| Crystal | Case | Theory | Remark | Result |
|---|---|---|---|---|
| Ba-doped antipolar orthorhombic Pbca HfO₂ with 3.12% Ba on the cation sites and 1.56% charge-compensating O vacancies on the O sites | stress-free, one quasi-random Hf31BaO63 cell | r2SCAN+rVV10 | - | mean Bader charge on Ba atoms 1.53 e; mean Bader charge on Hf atoms 2.73 e; mean Bader charge on O atoms -1.36 e |
| tetragonal (P42/nmc) HfO2 with Ba on 3.12% of the cation sites and compensating vacancies on 1.56% of the O sites | clamped to the polar phase's (001) plane at -1% biaxial strain, in its own lowest orientation, one quasi-random Hf31BaO63 cell | r2SCAN+rVV10 | the tetragonal cell is distorted, and is tetragonal only on average | mean Bader charge on Ba atoms 1.54 e; mean Bader charge on Hf atoms 2.73 e; mean Bader charge on O atoms -1.37 e |
| polar orthorhombic ZrO₂ (space group 29) with cation-site Ba at 3.12% and compensating O vacancies on 1.56% of the O sublattice | clamped to the polar phase's (001) plane at -3% biaxial strain, in its own lowest orientation, one quasi-random Zr31BaO63 cell | r2SCAN+rVV10 | - | mean Bader charge on Ba atoms 1.53 e; mean Bader charge on Zr atoms 2.68 e; mean Bader charge on O atoms -1.34 e |
| polar orthorhombic HfO₂ (space group Pca2_1) with 6.25% of the cations replaced by Ba and 6.25% by Mo | stress-free, one quasi-random Hf28Ba2Mo2O64 cell | r2SCAN+rVV10 | - | mean Bader charge on Ba atoms 1.55 e; mean Bader charge on Hf atoms 2.72 e; mean Bader charge on Mo atoms 2.83 e; mean Bader charge on O atoms -1.33 e |
| polar orthorhombic ZrO₂ (space group 29) with cation-site Ba at 6.25% and compensating O vacancies on 3.12% of the O sublattice | (111) film at -2% biaxial strain, one quasi-random Zr30Ba2O62 cell | r2SCAN+rVV10 | - | mean Bader charge on Ba atoms 1.53 e; mean Bader charge on Zr atoms 2.67 e; mean Bader charge on O atoms -1.34 e |
| Ba-doped m-Hf₀.₅Zr₀.₅O₂ (P21/c), 3.12 cat% Ba, with 1.56% compensating O vacancies | clamped to the polar phase's (001) plane at -1% biaxial strain, in its own lowest orientation, one quasi-random Zr16Hf15BaO63 cell | r2SCAN+rVV10 | - | mean Bader charge on Ba atoms 1.53 e; mean Bader charge on Hf atoms 2.71 e; mean Bader charge on Zr atoms 2.67 e; mean Bader charge on O atoms -1.35 e |
| tetragonal (P42/nmc) phase of Hf₀.₅Zr₀.₅O₂ doped with Ba on 6.25% of cation sites, with 3.12% of the O sites vacant for charge compensation | clamped to the polar phase's (111) plane at +2% biaxial strain, in its own lowest orientation, one quasi-random Hf15Zr15Ba2O62 cell | r2SCAN+rVV10 | the tetragonal cell is distorted, and is tetragonal only on average | mean Bader charge on Ba atoms 1.55 e; mean Bader charge on Hf atoms 2.72 e; mean Bader charge on Zr atoms 2.69 e; mean Bader charge on O atoms -1.36 e |